DFT results

r²SCAN+U gives Mo16O48PrY15 [#8] a volume of 12.4 Å³/atom.